DFT results

beryllium gallium aluminum iodide Be3Ga7AlI16 in P1, no. 1, gap: HSE06, wavelength: 589, thickness: 500 by r2SCAN+rVV10 with independent particles and HSE06's gap, at long wavelengths -> long-wave refractive index by independent particles 2.33, long-wave birefringence by independent particles 0.042
Sr2AlNbO6 in Fm-3m, gap: HSE06, wavelength: 589, thickness: 500 by r2SCAN with independent particles and HSE06's gap, at long wavelengths -> long-wave refractive index by independent particles 2.04, long-wave birefringence by independent particles 0.000
rubidium potassium bismuth oxide RbKBi2O6 in R3, no. 146, gap: HSE06, wavelength: 589, thickness: 500 by r2SCAN with independent particles and HSE06's gap, at long wavelengths -> long-wave refractive index by independent particles 1.95, long-wave birefringence by independent particles 0.069
3R-CuYO2, gap: HSE06, wavelength: 589, thickness: 500 by r2SCAN with independent particles and HSE06's gap, at long wavelengths -> long-wave refractive index by independent particles 2.05, long-wave birefringence by independent particles 0.142
NaTeF5 (sodium pentafluorotellurate(IV)) in Cm, no. 8, gap: HSE06, wavelength: 589, thickness: 500 by r2SCAN with independent particles and HSE06's gap, at long wavelengths -> long-wave refractive index by independent particles 1.52, long-wave birefringence by independent particles 0.098
grossular garnet Al2Ca3Si3O12, gap: HSE06, wavelength: 589, thickness: 500 by r2SCAN+rVV10 with independent particles and HSE06's gap, at long wavelengths -> long-wave refractive index by independent particles 1.71, long-wave birefringence by independent particles 0.000 [experiment: refractive index 1.735 (grossularite garnet, at 589 nm, natural gem mineral)]
cesium strontium hydride CsSrH3 in Pm-3m, no. 221, gap: HSE06, wavelength: 589, thickness: 500 by r2SCAN+rVV10 with independent particles and HSE06's gap, at long wavelengths -> long-wave refractive index by independent particles 1.72, long-wave birefringence by independent particles 0.000
LiZnVO4 in R3, gap: HSE06, wavelength: 589, thickness: 500 by r2SCAN with independent particles and HSE06's gap, at long wavelengths -> long-wave refractive index by independent particles 1.89, long-wave birefringence by independent particles 0.014
Re4Li4O7SF16 in Pm, no. 6, gap: HSE06, wavelength: 589, thickness: 500 by r2SCAN with independent particles and HSE06's gap, at long wavelengths -> long-wave refractive index by independent particles 1.89, long-wave birefringence by independent particles 0.162
Sr3BN3 in P4/mmm, no. 123, gap: HSE06, wavelength: 589, thickness: 500 by r2SCAN with independent particles and HSE06's gap, at long wavelengths -> long-wave refractive index by independent particles 2.24, long-wave birefringence by independent particles 0.507
wurtzite boron arsenide in P63mc, no. 186, gap: HSE06, wavelength: 589, thickness: 500 by r2SCAN with independent particles and HSE06's gap, at long wavelengths -> long-wave refractive index by independent particles 2.92, long-wave birefringence by independent particles 0.081 [experiment: BAs (zincblende, F-43m): refractive index 3.04 (at 908 nm)]
barium copper sulfide BaCu2S2 in C2/m, no. 12, gap: HSE06, wavelength: 589, thickness: 500 by r2SCAN with independent particles and HSE06's gap, at long wavelengths -> long-wave refractive index by independent particles 2.56, long-wave birefringence by independent particles 0.184
BeSiAs2 in Pmc21, no. 26, gap: HSE06, wavelength: 589, thickness: 500 by r2SCAN with independent particles and HSE06's gap, at long wavelengths -> long-wave refractive index by independent particles 3.05, long-wave birefringence by independent particles 0.083
rhombohedral perovskite cesium germanium chloride, gap: HSE06, wavelength: 589, thickness: 500 by r2SCAN+rVV10 with independent particles and HSE06's gap, at long wavelengths -> long-wave refractive index by independent particles 2.01, long-wave birefringence by independent particles 0.039
barium niobium oxide Ba5Nb2O10 in C2, no. 5, gap: HSE06, wavelength: 589, thickness: 500 by r2SCAN with independent particles and HSE06's gap, at long wavelengths -> long-wave refractive index by independent particles 2.06, long-wave birefringence by independent particles 0.008
zircon-type tantalum borate, gap: HSE06, wavelength: 589, thickness: 500 by r2SCAN with independent particles and HSE06's gap, at long wavelengths -> long-wave refractive index by independent particles 2.09, long-wave birefringence by independent particles 0.061